r2SCAN+rVV10 run on MnAuTe2 (P21/m, monoclinic) finished: Au–Te nearest-neighbor distance = 2.59 Å, Mn–Te nearest-neighbor distance = 2.74 Å
r2SCAN+rVV10 run on Ba2AuNpS5 (Cmc21, orthorhombic) finished: Au–S nearest-neighbor distance = 2.38 Å, Np–S nearest-neighbor distance = 2.60 Å, Ba–S nearest-neighbor distance = 3.07 Å